First-principles data

[hybrid DFT (HSE06)] IrCoGe2 (space group Fm-3m), (110) surface, 8.5 Å film (remark: doubtful: it includes the strain energy of another functional's geometry): γ_surf = 0.82 J m⁻²
[HISS] high-pressure uranic oxide(100) surface, 5.2 Å film (remark: doubtful: it includes the strain energy of another functional's geometry): γ_surf = 0.44 J m⁻²
[DFT (PBEsol)] ZrTi2Nb2N5 (space group I4mm), (110) surface, 6.5 Å film: γ_surf = 1.49 J m⁻²
[DFT (PBEsol)] K2TiF5 (space group Immm), (100) surface, 4.0 Å film: γ_surf = 0.41 J m⁻²